First-principles data

r2SCAN+rVV10 run on ZrO2 in the tetragonal P42/nmc structure with Er replacing 6.25% of the cations, charge-balanced by vacancies on 1.56% of the O sites, fully relaxed, single Zr30Er2O63 SQS finished: effective coordination number of Er = 7.7, mean bond length of Er = 2.308 Å, effective coordination number of Zr = 6.8, mean bond length of Zr = 2.159 Å, effective coordination number of O = 3.4, mean bond length of O = 2.166 Å
r2SCAN+rVV10 run on Er-doped monoclinic ZrO2 (P21/c) with Er on 6.25% of cation sites and charge-compensating vacancies on 1.56% of O sites, in-plane lattice fixed to the polar phase's (001) plane at -2% biaxial strain, most stable orientation of this phase, one Zr30Er2O63 special quasirandom structure finished: effective coordination number of Er = 6.8, mean bond length of Er = 2.240 Å, effective coordination number of Zr = 6.5, mean bond length of Zr = 2.119 Å, effective coordination number of O = 3.4, mean bond length of O = 2.124 Å
r2SCAN+rVV10 run on Er-doped monoclinic HfO2 (P21/c) with Er on 6.25% of cation sites and charge-compensating vacancies on 1.56% of O sites, fully relaxed, single Hf30Er2O63 SQS finished: effective coordination number of Er = 6.8, mean bond length of Er = 2.256 Å, effective coordination number of Hf = 6.6, mean bond length of Hf = 2.122 Å, effective coordination number of O = 3.4, mean bond length of O = 2.129 Å
r2SCAN+rVV10 run on Er-doped monoclinic Hf0.5Zr0.5O2 (P21/c) with Er on 6.25% of cation sites and charge-compensating vacancies on 1.56% of O sites, fully relaxed, single Hf15Zr15Er2O63 SQS finished: effective coordination number of Er = 6.8, mean bond length of Er = 2.259 Å, effective coordination number of Hf = 6.6, mean bond length of Hf = 2.123 Å, effective coordination number of Zr = 6.6, mean bond length of Zr = 2.137 Å